First-principles data

## isolated Cs⁰–Tl⁰ atom pair, lowest electronic state found, relative to the separate atoms
scalar-relativistic Hartree-Fock results
remark: not checked against measurements; lacks spin-orbit coupling, which matters here
pair interaction energy at an interatomic distance of 2 Å: 11.38 eV
pair interaction energy at an interatomic distance of 2.2 Å: 6.256 eV
pair interaction energy at an interatomic distance of 2.4 Å: 3.409 eV
pair interaction energy at an interatomic distance of 2.6 Å: 1.799 eV
pair interaction energy at an interatomic distance of 2.8 Å: 0.898 eV
pair interaction energy at an interatomic distance of 3 Å: 0.415 eV

## gas-phase reaction VH4 + NH3 → VH3(NH2) + H2
PBE0-D3(BJ) results
magnitude of the imaginary frequency at the transition state: 1284 cm-1
transition-state N-H bond length (bond being broken): 1.294 Å
transition-state V-H bond length (bond being broken): 1.711 Å
d‡(H···H), forming bond: 1.115 Å
RTS(V-N) for bond formation: 1.958 Å